Computed values

When Co4InO8 [Cm] is calculated with r2SCAN+U, the n(O 2p) per atom summed over filled states is 4.9 and the barycentre of the filled part of the O 2p band referenced to the valence band edge E_v is -3.41 eV.
We ran r2SCAN+rVV10 on the calcium mercury arsenide Ca2HgAs2 [#36] and found that its n(Hg 5d) per atom summed over filled states is 9.9, its barycentre of the filled part of the Hg 5d band referenced to the valence band edge E_v is -7.55 eV, its n(As 4s) per atom summed over filled states is 1.8, its barycentre of the filled part of the As 4s band referenced to the valence band edge E_v is -10.51 eV, its n(As 4p) per atom summed over filled states is 4.7 and its barycentre of the filled part of the As 4p band referenced to the valence band edge E_v is -2.06 eV.
We ran r2SCAN+rVV10 on the thallium scandium plutonium selenide Tl3ScPu2Se6 [#12] and found that its n(Tl 6s) per atom summed over filled states is 1.9, its barycentre of the filled part of the Tl 6s band referenced to the valence band edge E_v is -4.79 eV, its n(Tl 6p) per atom summed over filled states is 0.9, its n(Sc 3d) per atom summed over filled states is 1.6, its n(Pu 6d) per atom summed over filled states is 2.0 and its n(Pu 5f) per atom summed over filled states is 5.3.
When Sc5Au2Sb [I4/mcm] is calculated with r2SCAN meta-GGA, the n(Sb 5p) per atom summed over filled states is 4.1 and the Sb 5p-band center vs. E_F (occupied states) is -3.21 eV.
When C44H28 [#2] is calculated with r2SCAN+rVV10, the n(C 2p) per atom summed over filled states is 3.1, the barycentre of the filled part of the C 2p band referenced to the valence band edge E_v is -5.71 eV, the n(H 1s) per atom summed over filled states is 0.7 and the barycentre of the filled part of the H 1s band referenced to the valence band edge E_v is -6.31 eV.
We ran r2SCAN+rVV10 on C14H6Cl2CuN2O8 [#2] and found that its n(Cu 3d) per atom summed over filled states is 9.2, its barycentre of the filled part of the Cu 3d band referenced to the valence band edge E_v is -2.20 eV, its n(C 2p) per atom summed over filled states is 2.5, its barycentre of the filled part of the C 2p band referenced to the valence band edge E_v is -5.19 eV, its n(O 2p) per atom summed over filled states is 4.5 and its barycentre of the filled part of the O 2p band referenced to the valence band edge E_v is -4.03 eV.
We ran r2SCAN meta-GGA on the yttrium gallium germanide YGa2Ge [#123] and found that its n(Y 4d) per atom summed over filled states is 2.4, its Y 4d-band center vs. E_F (occupied states) is -3.07 eV, its n(Ga 4s) per atom summed over filled states is 1.2, its Ga 4s-band center vs. E_F (occupied states) is -6.01 eV, its n(Ga 4p) per atom summed over filled states is 1.9 and its Ga 4p-band center vs. E_F (occupied states) is -3.53 eV.
We ran r2SCAN meta-GGA on the europium rhodium silicide EuRh6Si4 [#187] and found that its n(Eu 5d) per atom summed over filled states is 1.9, its Eu 5d-band center vs. E_F (occupied states) is -3.43 eV, its n(Eu 4f) per atom summed over filled states is 6.7, its Eu 4f-band center vs. E_F (occupied states) is -0.29 eV, its n(Rh 4d) per atom summed over filled states is 8.4 and its Rh 4d-band center vs. E_F (occupied states) is -2.91 eV.
We ran r2SCAN meta-GGA on the lead zirconium titanium oxide Pb5Zr4TiO15 [#1] and found that its n(Pb 6s) per atom summed over filled states is 1.8, its barycentre of the filled part of the Pb 6s band referenced to the valence band edge E_v is -5.54 eV, its n(Pb 6p) per atom summed over filled states is 0.9, its barycentre of the filled part of the Pb 6p band referenced to the valence band edge E_v is -3.00 eV, its n(Zr 4d) per atom summed over filled states is 1.8 and its barycentre of the filled part of the Zr 4d band referenced to the valence band edge E_v is -3.36 eV.
We ran r2SCAN meta-GGA on Zn2Ga3Al7 [P2/m] and found that its n(Zn 3d) per atom summed over filled states is 10, its Zn 3d-band center vs. E_F (occupied states) is -7.75 eV, its n(Ga 4s) per atom summed over filled states is 1.2, its Ga 4s-band center vs. E_F (occupied states) is -5.97 eV, its n(Ga 4p) per atom summed over filled states is 2.3 and its Ga 4p-band center vs. E_F (occupied states) is -4.35 eV.
When Ba4CuInS6 [P21/c] is calculated with r2SCAN+rVV10, the n(In 5p) per atom summed over filled states is 1.7, the n(S 3p) per atom summed over filled states is 5.2 and the barycentre of the filled part of the S 3p band referenced to the valence band edge E_v is -2.41 eV.
We ran r2SCAN+rVV10 on intermetallic Ba3Ag4Bi4 [#71] and found that its n(Bi 6p) per atom summed over filled states is 4.3 and its Bi 6p-band center vs. E_F (occupied states) is -2.28 eV.
When intermetallic Ni2RhGa [#123] is calculated with r2SCAN meta-GGA, the n(Ni 3d) per atom summed over filled states is 8.8, the Ni 3d-band center vs. E_F (occupied states) is -1.79 eV, the n(Rh 4d) per atom summed over filled states is 8.4, the Rh 4d-band center vs. E_F (occupied states) is -2.81 eV, the n(Ga 4s) per atom summed over filled states is 1.2 and the Ga 4s-band center vs. E_F (occupied states) is -7.59 eV.
We ran r2SCAN+rVV10 on the potassium scandium tin chloride KScSn2Cl8 [#2] and found that its n(Cl 3p) per atom summed over filled states is 5.5 and its barycentre of the filled part of the Cl 3p band referenced to the valence band edge E_v is -2.16 eV.
We ran r2SCAN+rVV10 on the palladium sulfide PdS2 [#12] and found that its n(Pd 4d) per atom summed over filled states is 8.9, its barycentre of the filled part of the Pd 4d band referenced to the valence band edge E_v is -3.26 eV, its n(S 3p) per atom summed over filled states is 4.3 and its barycentre of the filled part of the S 3p band referenced to the valence band edge E_v is -4.63 eV.
When intermetallic LaPtSn3 [#65] is calculated with r2SCAN meta-GGA, the n(Sn 5s) per atom summed over filled states is 1.4, the Sn 5s-band center vs. E_F (occupied states) is -7.87 eV, the n(Sn 5p) per atom summed over filled states is 2.6 and the Sn 5p-band center vs. E_F (occupied states) is -3.25 eV.